DFT results

We ran r²SCAN-D4//ωB97X-D3(BJ) on electron-impact production of Br⁺ from gaseous GaBr with neutral Ga and 2 free electrons in the final state (remark: not checked against measurements) and found that its thermochemical threshold energy at 0 K is 16.06 eV.
When the gas-phase ion-pair formation e⁻ + CoCp → Co⁺ + Cp⁻ + e⁻ is calculated with ωB97M-V//ωB97X-D3(BJ) (remark: not checked against measurements; unsure, as CCSD(T) disagrees), the thermochemical threshold energy at 0 K is 8.54 eV.